First-principles data

Formula & Space group & Case & Method & Remark & Sb 3d core-level binding energy shift relative to substitutional Sb on the Ge site in charge state +1 [eV] \\
\hline
rutile GeO2 & P42/mnm & Sb on Ge's site next to Si on Ge's site, charge +1, atom: Sb with 6 O at 1.95 to 1.96 Å, part of the defect & PBEsol ΔSCF on r²SCAN geometries & such values missed their lab check, which had only other elements & 0.03 \\